Computed values

formula  symmetry  theory  result  measured
CuTeSeCl  P21/c, No. 14  r2SCAN+rVV10  electron density-of-states effective mass 1.51 mₑ; minimum directional electron effective mass 0.73 mₑ; maximum directional electron effective mass 5.22 mₑ; splitting between the lowest and next conduction bands at the conduction band minimum 0.51 eV; hole density-of-states effective mass 3.84 mₑ; smallest principal effective mass of holes 1.65 mₑ  -
calcium gallium phosphide (CaGa2P2)  P63/mmc, No. 194  r2SCAN+rVV10  electron density-of-states effective mass 1.43 mₑ; minimum directional electron effective mass 0.25 mₑ; maximum directional electron effective mass 1.59 mₑ; splitting between the lowest and next conduction bands at the conduction band minimum 0.12 eV; hole density-of-states effective mass 0.23 mₑ; smallest principal effective mass of holes 0.10 mₑ  -
CuSi2AsP2  Cc, No. 9  r2SCAN+rVV10  electron density-of-states effective mass 1.03 mₑ; minimum directional electron effective mass 0.34 mₑ; maximum directional electron effective mass 0.46 mₑ; splitting between the lowest and next conduction bands at the conduction band minimum 0.37 eV; hole density-of-states effective mass 0.73 mₑ; smallest principal effective mass of holes 0.15 mₑ  -
tetragonal PbTiO3  -  r2SCAN+rVV10  electron density-of-states effective mass 3.20 mₑ; minimum directional electron effective mass 0.61 mₑ; splitting between the lowest and next conduction bands at the conduction band minimum 1.12 eV; hole density-of-states effective mass 0.92 mₑ; smallest principal effective mass of holes 0.42 mₑ; largest principal effective mass of holes 1.02 mₑ  -
Sn2SeS  Pmn21, No. 31  r²SCAN  electron density-of-states effective mass 0.40 mₑ; minimum directional electron effective mass 0.15 mₑ; maximum directional electron effective mass 0.46 mₑ; splitting between the lowest and next conduction bands at the conduction band minimum 0.80 eV; hole density-of-states effective mass 1.16 mₑ; smallest principal effective mass of holes 0.16 mₑ  -
Ag2GaSe2I  I-4m2, No. 119  r2SCAN+rVV10  electron density-of-states effective mass 0.11 mₑ; minimum directional electron effective mass 0.10 mₑ; maximum directional electron effective mass 0.18 mₑ; splitting between the lowest and next conduction bands at the conduction band minimum 1.86 eV; hole density-of-states effective mass 1.65 mₑ; smallest principal effective mass of holes 0.69 mₑ  -
BaTeO3  P21/m  r²SCAN  electron density-of-states effective mass 4.36 mₑ; minimum directional electron effective mass 1.45 mₑ; maximum directional electron effective mass 10.58 mₑ; splitting between the lowest and next conduction bands at the conduction band minimum 1.25 eV; hole density-of-states effective mass 5.27 mₑ; smallest principal effective mass of holes 0.65 mₑ  -
ZnMoO4  Fd-3m  r²SCAN  electron density-of-states effective mass 21.97 mₑ; minimum directional electron effective mass 4.21 mₑ; maximum directional electron effective mass 4.21 mₑ; splitting between the lowest and next conduction bands at the conduction band minimum 0.09 eV; hole density-of-states effective mass 10.17 mₑ; smallest principal effective mass of holes 2.29 mₑ  -
Zn4AlPS4  I-4, No. 82  r²SCAN  electron density-of-states effective mass 0.20 mₑ; minimum directional electron effective mass 0.21 mₑ; maximum directional electron effective mass 0.21 mₑ; splitting between the lowest and next conduction bands at the conduction band minimum 2.40 eV; hole density-of-states effective mass 3.24 mₑ; smallest principal effective mass of holes 1.05 mₑ  -
PtS  P42/m  r2SCAN+D4  electron density-of-states effective mass 0.72 mₑ; minimum energy separation to the next conduction band for states near the CBM 1.54 eV; minimum directional electron effective mass 0.56 mₑ; maximum directional electron effective mass 1.01 mₑ; splitting between the lowest and next conduction bands at the conduction band minimum 1.56 eV; hole density-of-states effective mass 3.40 mₑ  -
indium aluminum oxide (In3AlO6)  R3, No. 146  r²SCAN  electron density-of-states effective mass 0.24 mₑ; minimum directional electron effective mass 0.24 mₑ; maximum directional electron effective mass 0.25 mₑ; splitting between the lowest and next conduction bands at the conduction band minimum 3.50 eV; hole density-of-states effective mass 12.89 mₑ; smallest principal effective mass of holes 2.58 mₑ  -
Lu3InGe4O14  R-3m, No. 166  r²SCAN  electron density-of-states effective mass 0.33 mₑ; minimum directional electron effective mass 0.33 mₑ; maximum directional electron effective mass 0.35 mₑ; splitting between the lowest and next conduction bands at the conduction band minimum 1.60 eV; hole density-of-states effective mass 6.90 mₑ; smallest principal effective mass of holes 1.79 mₑ  -
bismuth chloride (BiCl3)  P6322, No. 182  r2SCAN+D4  electron density-of-states effective mass 1.13 mₑ; minimum energy separation to the next conduction band for states near the CBM 0.00 eV; minimum directional electron effective mass 0.31 mₑ; maximum directional electron effective mass 0.86 mₑ; splitting between the lowest and next conduction bands at the conduction band minimum 0.03 eV; hole density-of-states effective mass 1.43 mₑ  -
LiBaSb  P63/mmc  r2SCAN+rVV10  electron density-of-states effective mass 1.12 mₑ; minimum directional electron effective mass 0.32 mₑ; maximum directional electron effective mass 0.84 mₑ; splitting between the lowest and next conduction bands at the conduction band minimum 0.48 eV; hole density-of-states effective mass 0.62 mₑ; smallest principal effective mass of holes 0.34 mₑ  -
CrTe2I  Cmcm, No. 63  r2SCAN+rVV10  electron density-of-states effective mass 0.77 mₑ; minimum directional electron effective mass 0.61 mₑ; maximum directional electron effective mass 1.07 mₑ; splitting between the lowest and next conduction bands at the conduction band minimum 1.20 eV; hole density-of-states effective mass 0.48 mₑ; smallest principal effective mass of holes 0.23 mₑ  -
monoclinic As2Te3  -  r²SCAN  electron density-of-states effective mass 0.55 mₑ; r2SCAN conduction-band effective mass in the lightest direction 0.07 mₑ; largest principal electron effective mass (r²SCAN) 1.22 mₑ; splitting between the lowest and next conduction bands at the conduction band minimum 0.57 eV; hole density-of-states effective mass 0.59 mₑ; smallest principal effective mass of holes 0.13 mₑ  electron mass = 0.36 m_e (300 K), hole mass = 0.5 m_e
sodium protactinium nitride (NaPaN2)  R-3m, No. 166  r2SCAN+rVV10  electron density-of-states effective mass 5.71 mₑ; minimum directional electron effective mass 1.96 mₑ; maximum directional electron effective mass 6.67 mₑ; splitting between the lowest and next conduction bands at the conduction band minimum 1.06 eV; hole density-of-states effective mass 3.12 mₑ; smallest principal effective mass of holes 0.73 mₑ  -
bismuth indium oxide (BiIn3O6)  R3, No. 146  r²SCAN  electron density-of-states effective mass 0.77 mₑ; minimum directional electron effective mass 0.71 mₑ; maximum directional electron effective mass 0.96 mₑ; splitting between the lowest and next conduction bands at the conduction band minimum 1.99 eV; hole density-of-states effective mass 8.24 mₑ; smallest principal effective mass of holes 2.16 mₑ  -
TlNbO3  C2/c  r²SCAN  electron density-of-states effective mass 0.89 mₑ; minimum directional electron effective mass 0.71 mₑ; maximum directional electron effective mass 0.90 mₑ; splitting between the lowest and next conduction bands at the conduction band minimum 0.78 eV; hole density-of-states effective mass 3.14 mₑ; smallest principal effective mass of holes 1.29 mₑ  -
ZnIBr  Pmmn, No. 59  r2SCAN+D4  electron density-of-states effective mass 0.29 mₑ; minimum energy separation to the next conduction band for states near the CBM 0.95 eV; minimum directional electron effective mass 0.26 mₑ; maximum directional electron effective mass 0.33 mₑ; splitting between the lowest and next conduction bands at the conduction band minimum 1.12 eV; hole density-of-states effective mass 4.23 mₑ  -
hafnium tin sulfide (HfSn2S6)  P-31m, No. 162  r2SCAN+rVV10  electron density-of-states effective mass 2.71 mₑ; minimum directional electron effective mass 0.36 mₑ; maximum directional electron effective mass 2.96 mₑ; splitting between the lowest and next conduction bands at the conduction band minimum 1.73 eV; hole density-of-states effective mass 2.16 mₑ; smallest principal effective mass of holes 0.36 mₑ  -
Bi12PoO20  I23  r²SCAN  electron density-of-states effective mass 1.37 mₑ; minimum directional electron effective mass 0.67 mₑ; maximum directional electron effective mass 0.67 mₑ; splitting between the lowest and next conduction bands at the conduction band minimum 0.00 eV; hole density-of-states effective mass 17.86 mₑ; smallest principal effective mass of holes 22.60 mₑ  -
GeSbTe3  R-3  r2SCAN+D4  electron density-of-states effective mass 0.13 mₑ; minimum energy separation to the next conduction band for states near the CBM 0.82 eV; minimum directional electron effective mass 0.10 mₑ; maximum directional electron effective mass 0.27 mₑ; splitting between the lowest and next conduction bands at the conduction band minimum 0.92 eV; hole density-of-states effective mass 2.01 mₑ  -
Ruddlesden–Popper Li2SrNb2O7  I4/mmm, No. 139  r²SCAN  electron density-of-states effective mass 1.23 mₑ; minimum directional electron effective mass 0.31 mₑ; splitting between the lowest and next conduction bands at the conduction band minimum 0.09 eV; hole density-of-states effective mass 4.21 mₑ; smallest principal effective mass of holes 2.32 mₑ; largest principal effective mass of holes 6.48 mₑ  -